{"formula": "ScZr2Cu", "sg": "No. 99", "xc": "r2SCAN", "ε″ (interband, 0.5 eV)": 88, "ε″ (interband, 0.75 eV)": 61, "ε″ (interband, 1 eV)": 52, "ε″ (interband, 1.25 eV)": 39, "ε″ (interband, 1.5 eV)": 27, "ε″ (interband, 2 eV)": 19}
{"formula": "Ta2VW5", "sg": "I4/mmm", "xc": "r2SCAN", "per-atom electron population of the occupied Ta(5d) states": 4.1, "band center ε_5d − E_F of occupied Ta states [eV]": -2.34, "per-atom electron population of the occupied V(3d) states": 3.8, "band center ε_3d − E_F of occupied V states [eV]": -1.47, "per-atom electron population of the occupied W(5d) states": 5.0, "band center ε_5d − E_F of occupied W states [eV]": -2.32}
{"formula": "PbNp(PO4)2", "sg": "No. 148", "xc": "r2SCAN+U", "hull distance [meV atom⁻¹]": 18, "ρ [g/cc]": 6.63}
{"formula": "Rb3Tl3CdF8", "sg": "No. 166", "xc": "r2SCAN", "in-plane electron effective mass m*_ab [m_0]": 0.61, "electron effective mass along [001] [m_0]": 0.44}